PBE0-D3(BJ) on r²SCAN+rVV10 geometries gives the reaction Mg-O + HCl → Mg-Cl + H-O of one molecule with one Mg-O bond in amorphous-phase MgSiO3 (at one typical 2.1 Å bond of the attacked MgO5 unit, leaving-group O attached to 1 Si and 3 Mg, its other bonds at 89°, 94° and 141° to this one) (remark: the same calculation in r2SCAN+rVV10 missed its lab check on reaction energies; a learned potential made the glass; other bonds change too; the search is unsure in glasses with a metal; the molecule falls apart with no barrier; includes a settling of the glass itself) a net reaction energy E_rxn (reference: molecule in vacuum and empty glass matrix, negative values favorable) of -0.23 eV.

r²SCAN+rVV10 gives layered hexagonal (held flat) AlN with Ga on 12.5% of the cation sites and Lu on 12.5% of the cation sites (stress-free, one quasi-random Al36Ga6Lu6N48 cell) a mean q_B(Al) of 2.52 e, a mean q_B(Lu) of 1.92 e, a mean q_B(Ga) of 1.70 e and a mean q_B(N) of -2.34 e.

r²SCAN+rVV10 gives the etch step *InCl2 + HCl(g) → *InCl2-Cl + H (on 1 O) (HCl splitting its H-Cl bond; once the site has reacted with 2 HCl) on bare bixbyite In2O3(111) slab (supercell cross-section 1.78 nm²) (remark: not checked against measurements; the reference surface relaxed to a lower form) an E_ads of the reactant (negative if bound) of -0.60 eV.

transition-state theory with Eckart tunneling on ωB97M-V//ωB97X-D3(BJ) gives the gas-phase oxidative addition RhCl3 + CH3CH2I → Rh(C2H5)Cl3I (remark: this method missed its lab check on rates; a ground state's spin is unsure; needs a change of spin, so may be far slower; another path, which needs no crossing of spins, may set the rate; may be far slower at low pressure; backside and radical paths weren't searched) a log10 k_HPL (triplet pathway, T = 100 °C, k in cm³/molecule/s) of -20.4, a log10 k_HPL (triplet pathway, T = 200 °C, k in cm³/molecule/s) of -19.1, a log10 k_HPL (triplet pathway, T = 300 °C, k in cm³/molecule/s) of -18.2 and a log10 k_HPL (triplet pathway, T = 400 °C, k in cm³/molecule/s) of -17.5.

GGA-PBEsol predicts that a 3-atom Rh cluster on bare C54-TiSi2(001) (lowest form found, including any reaction with the surface) (remark: the same calculation in r2SCAN+rVV10 missed its lab check; may include a change of the surface itself; it reacts with the surface, and a lower structure may well be missing; the thin slab distorts; the surface is metastable, as it has a lower form) has an energy gain per atom on clustering of isolated adatoms (positive if clustering is favourable) of 0.45 eV, an energy per atom relative to the bulk metal of -1.73 eV and a cohesive energy per atom of the adsorbed cluster, including its bonding to the surface, vs. free atoms (positive = bound) of 8.40 eV.

HISS predicts that a V_O–H complex near the m-HfO2(001)/a-SiO2 interface (m-HfO2 side of interface 1, defect-interface separation 1.5 Å) (remark: one site in one model; a metastable level in HSE06; the passivant doesn't stay bonded at the defect; the defect moves or rebonds away from this site; its depth differs with its charge; the same calculation in HSE06 missed its lab check) has a CTL (+3/+2) relative to the m-HfO2 VBM of 4.47 eV and a CTL (+2/+1) relative to the m-HfO2 VBM of 2.94 eV.

ωB97M-V/SMD//B3LYP-D4 predicts that the intermediate in the aqueous cleavage of the Ti-N bond of Ti(OOH)(OH)2-NHTi(OH)3 (a cluster model of titanium nitride in peroxide) by HF with H3O⁺ (3 further explicit waters, etchant at 1 mol/L, its parts already together, a path on which the metal first binds the new group; at this point: with the bond whole and a new group other than water on the metal) has a Wiberg bond index of the Ti–N bond to the leaving group of 0.47.

rev-vdW-DF2 gives the reaction RuCl2(CO)3* + AlCl3* → RuCl(CO)3* + AlCl4* on Al/Ru-terminated RuAl(110) (remark: this method missed its lab check; a much lower path may exist) an energy barrier measured from the isolated adsorbed reactants of 1.67 eV.

r²SCAN molecular dynamics gives one impact of a neutral 25 eV Ar atom on bare TiN(100) (incident along the normal, aimed at a point 0.1 Å from the highest Ti atom, on a line that passes 0.10 Å from Ti 0.2 Å below the top and 0.10 Å from N 2.2 Å below the top, slab at 0 K, depths below the host's highest atom, negative above it) (remark: one trajectory, not a mean) a slab KE at t = 1.2 fs of 0.00 eV, a slab KE at t = 7.1 fs of 0.00 eV, a slab KE at t = 13 fs of 0.00 eV, a slab KE at t = 18.9 fs of 0.00 eV, a slab KE at t = 25.2 fs of 0.51 eV and a slab KE at t = 29.9 fs of 6.74 eV.

a mean-field microkinetic model on RPBE//rev-vdW-DF2 (worse than guessing on published processes) gives thermal ALD of Pt on Pt(111) from Pt(CH3)3Cp, then O2, then H2 (doses: 10 Pa for 2 s then 100 Pa for 10 s then 100 Pa for 10 s, with 5 s purges) (remark: this model missed its lab check; the precursor already loosens a ligand as it lands; the model has no sink for the precursor's carbon, so any that stays limits growth; no growth of Pt; that may be false, as this functional puts deposition too far uphill) a net number of Pt atoms deposited per unit area per cycle at 100 °C of 0.00 atoms/nm², a net number of Pt atoms deposited per unit area per cycle at 200 °C of 0.00 atoms/nm² and a net number of Pt atoms deposited per unit area per cycle at 300 °C of -0.035 atoms/nm².

r²SCAN+rVV10//rev-vdW-DF2 gives CH3NH2_ads → CH2NH2_ads + H_ads on aluminum-terminated NiAl(100) (remark: the same calculation in rev-vdW-DF2 missed its lab check) a reaction barrier measured from the adsorbed reactant of 1.24 eV and a TS energy vs. gas-phase reactant of -0.36 eV.

RPBE predicts that diffusion of the pair of substitutional Cl and a vacancy on N sites along the (10-12) twin boundary in WC-type TaN (remark: not checked against measurements) has a ΔE_m ([1-210]) of 3.03 eV and a ΔE_m ([10-1-1]) of 4.66 eV.

LAK on r²SCAN geometries predicts that a Ga atom (bonded to 4 O; 3.48 Å from the defect) at interstitial H (charge +1; as a hydroxyl; nearest metals Ga at 2.3 Å, Zn at 2.4 Å, Zn at 2.5 Å, Zn at 2.7 Å and Ga at 2.9 Å) in amorphous indium gallium zinc oxide with an atomic ratio of In:Ga:Zn = 1:3:2 (remark: such values missed their lab check; a learned potential made the glass; includes a lasting rearrangement of the glass) has a ⁷¹Ga quadrupole coupling constant (C_Q) of 15.5 MHz.

r²SCAN+rVV10//rev-vdW-DF2 predicts that NH2NH adsorbed on Mo(110) precovered with 2.7 N(CH3)2 per nm² (1.12 nm² cell) (remark: the same calculation in rev-vdW-DF2 missed its lab check on clean surfaces) has a formation energy with NH3(g) and H2(g) as reference states of -0.11 eV and an adsorption energy relative to that on the clean surface (positive = destabilized) of 0.24 eV.

HSE06//r²SCAN+rVV10 gives the reaction OH(surface) + 1/2 F2(g) → F(surface) + 1/2 O2(g) + 1/2 H2(g) on hydroxylated monoclinic ZrO2(001), with 7.5 bridging OH per nm², after replacing 7.5 OH per nm² by F (1.07 nm² cell) (remark: not checked against measurements) a mean ΔE_rxn from zero up to this coverage of -0.73 eV.

RPBE//rev-vdW-DF2 gives the reaction TiCpCl3* + H* → TiCpCl2* + HCl* on Si-terminated TiSi(210) (axes b < c < a) (remark: this method puts whole depositions too far uphill) a reaction energy for separately adsorbed reactants and products of 0.60 eV.

r²SCAN gives Cu on the La site in hexagonal La2O3 (q = -2) (remark: such values missed their lab check, which had only other elements) an initial-state La 3d core-level binding-energy shift relative to the perfect crystal, averaged over 2 atoms 3.5 Å from the defect center of -0.14 eV, an initial-state La 3d core-level binding-energy shift relative to the perfect crystal, averaged over 2 atoms 3.6 Å from the defect center of -0.11 eV, a La 3d binding energy shift relative to defect-free bulk in the initial-state approximation (single atom 3.8 Å from the defect centre) of -0.05 eV, a La 3d binding energy shift relative to defect-free bulk in the initial-state approximation (single atom 5.2 Å from the defect centre) of -0.44 eV, a La 3d binding energy shift relative to defect-free bulk in the initial-state approximation (single atom 5.8 Å from the defect centre) of -0.44 eV and a La 3d binding energy shift relative to defect-free bulk in the initial-state approximation (single atom 5.9 Å from the defect centre) of -0.44 eV.

RPBE//rev-vdW-DF2 gives SiH3SiH2 adsorbed on the Si-terminated TaSi2(10-12) surface pre-covered by 9.2 Cl nm⁻² (cell cross-section 1.53 nm^2) (remark: the same calculation in rev-vdW-DF2 missed its lab check on clean surfaces; the surface itself rearranges; the layer rearranges into a higher form than its reference, and a lower one may exist; the layer has a lower arrangement that the search missed; may include a further rebuilding of the surface; the layer is metastable) a formation energy with SiH4(g) and H2(g) as reference states of 1.62 eV.

r²SCAN predicts that Si on As's site next to interstitial H in cubic BAs (F-43m) (charge 0, Cs symmetry, local vibrational mode: the 2nd highest of 9) has a Δω_harm (H→D at the defect) of -192.3 cm^-1, a ν(H)/ν(D) (harmonic, H → D at the defect) of 1.225, a Δω_harm (²⁸Si→³⁰Si at defect Si) of -1.9 cm^-1 and a harmonic frequency shift Δω for ¹⁰B relative to ¹¹B at a boron site 1.22 Å away from the defect's hydrogen of 12.3 cm^-1.

BEEF-vdW on rescaled rev-vdW-DF2 geometries gives substitutional Rh at the Al site 2.1 Å below the Al/Co-terminated CoAl(110) surface (remark: the same calculation in rev-vdW-DF2 missed its lab check on pure metals) a Rh_Al defect formation energy with chemical potentials from solid Rh and solid Al of 1.98 eV and a segregation energy ΔE_seg referenced to a like site 4.1 Å beneath the surface (negative values favour this site) of -0.20 eV.

r²SCAN gives a germanium dangling bond with three germanium neighbors after chlorine addition, close to the interface of GeO2 with Ge(001) (1.5 Å deep in Ge, measured from interface 2) (remark: one site in one model; the site was built around H, so may be tight; a lower structure may be missing; not checked against measurements) an E_b(Cl) at constant q = 0 (vs. free Cl atom, E_b > 0 means bound) of 2.80 eV, a dissociation energy to release a free Cl atom with the Fermi level at the VBM of Ge (positive if bound) of 2.63 eV, a binding energy referenced to a single Cl atom in vacuum (Fermi level midway between the Ge VBM and CBM, positive for exothermic binding) of 2.50 eV and an E_bind (isolated Cl atom reference, E_F = E_CBM(Ge), > 0 if bound) of 2.37 eV.

TASK on r²SCAN geometries gives GaP:C (F-43m, N_C = 3.9×10²⁰ cm⁻³, 1.56% of Ga sites) (regularly spaced neutral dopants, constrained to the pristine r2SCAN cell, no SO coupling) (remark: not checked against measurements; one dopant per cell can't show mixed charge states) a number of free carriers each dopant contributes to the host bands of 0.00.

rev-vdW-DF2 gives the reaction Ir(hfac)(CO)2(g) + (CH3)2NNH2(g) → Ir(s) + 2 CF3CHO(g) + CH3NCH2(g) + HCN(g) + 2 CO(g) + 1/2 H2(g) (hfac: hexafluoroacetylacetonate) (remark: this method missed its lab check, putting depositions too far uphill) a ΔE_elec of reaction of 3.86 eV, a Gibbs reaction energy at 200 °C, all gases at 1 bar each of -0.23 eV, a Gibbs reaction energy at 300 °C, all gases at 1 bar each of -0.97 eV and a Gibbs reaction energy at 400 °C, all gases at 1 bar each of -1.71 eV.

GGA-PBEsol predicts that the solute Mn on the (0001) surface of Ru (P63/mmc) (unreconstructed, with the B step (close-packed, with a triangular microfacet), on the vicinal (01-19) surface with terraces 10.5 Å wide on average, between A and B steps in turn, one Mn per 8.1 Å of step, with Mn in place of a top-layer Ru atom at the step's foot) (remark: converged only to about 0.04 eV) has a change in work function (Φ − Φ_clean) of 0.00 eV.